DFT results

* 4H-silicon carbide [P6_3mc], Al_{Si}-Be_{Si}, 4H polytype, charge 0, spin 1/2, on the hexagonal site of Si and the quasi-cubic site of Si, about Cs symmetry: DD-PBE0 on HSE06 geometries (remark: the ground state is unsure; may be spin-contaminated) spin population summed over all Al atoms -0.01 electrons, spin population summed over all Be atoms 0.08 electrons, spin population summed over all C atoms 0.88 electrons, spin population summed over all Si atoms 0.05 electrons